DFT results

According to DFT-r2SCAN, CoTi$_{6}$N$_{3}$ (P2$_{1}$/m) has a principal component of the electric field gradient at the cobalt site of -4.73 ×10²¹ V/m², an EFG asymmetry parameter η at the Co site of 0.71, an unsigned quadrupole coupling constant (QCC) of Co of 48.0 MHz and a highest Co NQR frequency of 9.74 MHz.
At the DFT-r2SCAN level, Ti$_{3}$Rh$_{2}$Au (P4/mmm) shows a principal component of the electric field gradient at the rhodium site of 2.39 ×10²¹ V/m² and an EFG asymmetry parameter η at the Rh site of 0.00.
At the DFT-r2SCAN level, Y$_{3}$MgAlS$_{7}$ (P6$_{3}$) shows a principal component of the electric field gradient at the yttrium site of -5.59 ×10²¹ V/m², an EFG asymmetry parameter η at the Y site of 0.03, a principal component of the electric field gradient at the magnesium site of -0.095 ×10²¹ V/m², an EFG asymmetry parameter η at the Mg site of 0.00, an unsigned quadrupole coupling constant (QCC) of Mg of 0.458 MHz and a highest Mg NQR frequency of 0.137 MHz.
At the DFT-r2SCAN level, CaAg$_{2}$GaF$_{8}$ (P2/m) shows a principal component of the electric field gradient at the gallium site of -2.47 ×10²¹ V/m², an EFG asymmetry parameter η at the Ga site of 0.58, an unsigned quadrupole coupling constant (QCC) of Ga of 10.2 MHz and a highest Ga NQR frequency of 5.39 MHz.